First-principles data

According to r²SCAN, an O atom (bonded to 3 In and 1 Ga; 2.64 Å from the defect) at interstitial H (charge -1; as H on metal; nearest metals In at 1.8 Å, In at 2.0 Å, Ga at 2.7 Å, In at 3.5 Å and In at 3.6 Å) in amorphous In-Ga oxide (In:Ga = 2:1) (remark: such values missed their lab check; a learned potential made the glass; usually not the lowest form at this charge; includes a lasting rearrangement of the glass) has a ¹⁷O QCC (C_Q) of 1.11 MHz and a η_Q of 0.81.
At the r²SCAN level, an O atom (bonded to 3 In and 1 Ga; 2.71 Å from the defect) at an O vacancy holding one H (charge -1; as H on metal; the missing O was bonded to 1 In and 3 Ga; nearest metals In at 1.5 Å, Ga at 1.7 Å, Ga at 2.1 Å, Ga at 2.7 Å and Ga at 3.0 Å) in amorphous In-Ga oxide (In:Ga = 1:1) (remark: such values missed their lab check; a learned potential made the glass; metals trap two of the electrons, and in HSE06 such forms are almost never as stable as charge +1; includes a lasting rearrangement of the glass) shows a ¹⁷O QCC (C_Q) of -1.37 MHz and a η_Q of 0.39.